DFT results

YBi15Ti12O48 (P1) / r²SCAN shifted to the HSE06 gap / index of refraction at 589 nm along a principal axis tilted 5° from a 2.42 / refractive index at 589 nm nearly normal to the ab plane 2.43 / n (E ∥ b, λ = 589 nm) 2.48
tetragonal Cl2 Cs2 H2 Sr1 (I4/mmm) / r²SCAN+rVV10 shifted to the HSE06 gap / ordinary refractive index at 589 nm 1.68 / c-axis refractive index at 589 nm 1.69
orthorhombic Ga1 La2 Na1 S5 (Cmc2$_{1}$) / r²SCAN shifted to the HSE06 gap / index of refraction for a-polarized light (589 nm) 2.67 / n (E ∥ b, λ = 589 nm) 2.60 / c-axis refractive index at 589 nm 2.66
tetragonal Cs2 I5 O1 U1 (I4mm) / r²SCAN+U shifted to the HSE06 gap / ordinary refractive index at 589 nm 1.97 / c-axis refractive index at 589 nm 1.96
orthorhombic Bi3 Ga1 Se6 (Cmc2$_{1}$) / r²SCAN+rVV10 shifted to the HSE06 gap / index of refraction for a-polarized light (589 nm) 5.10 / n (E ∥ b, λ = 589 nm) 5.37 / c-axis refractive index at 589 nm 4.91
monoclinic Bi1 F3 I1 K1 (C2/m) / r²SCAN shifted to the HSE06 gap + spin-orbit coupling / refractive index at 589 nm nearly normal to the ab plane 2.00 / index of refraction at 589 nm along a principal axis tilted 3° from a 2.09 / n (E ∥ b, λ = 589 nm) 2.18
rhombohedral Cl8 Co2 Cr1 K1 (R$\bar{3}$) / r²SCAN+U+rVV10 shifted to the HSE06 gap / ordinary refractive index at 589 nm 1.93 / c-axis refractive index at 589 nm 1.96
orthorhombic VP$_{3}$O$_{9}$ (vanadium(III) metaphosphate) (P2$_{1}$2$_{1}$2$_{1}$) / r²SCAN+U shifted to the HSE06 gap / index of refraction for a-polarized light (589 nm) 1.67 / n (E ∥ b, λ = 589 nm) 1.63 / c-axis refractive index at 589 nm 1.66
orthorhombic O17 Pb15 Ti1 (Pmm2) / r²SCAN+rVV10 shifted to the HSE06 gap / index of refraction for a-polarized light (589 nm) 2.61 / n (E ∥ b, λ = 589 nm) 2.63 / c-axis refractive index at 589 nm 2.51
orthorhombic Ga1 H3 Rb1 (Imm2) / r²SCAN shifted to the HSE06 gap / index of refraction for a-polarized light (589 nm) 1.85 / n (E ∥ b, λ = 589 nm) 1.75 / c-axis refractive index at 589 nm 1.70
NaAgRuCl6 (P-31c) / r²SCAN shifted to the HSE06 gap / ordinary refractive index at 589 nm 2.22 / c-axis refractive index at 589 nm 2.72
CaFeGe2O6 (C2/c) / r²SCAN+U shifted to the HSE06 gap / refractive index (589 nm, 20° from c) 1.87 / n (E ∥ b, λ = 589 nm) 1.88 / index of refraction at 589 nm along a principal axis tilted 34° from a 1.94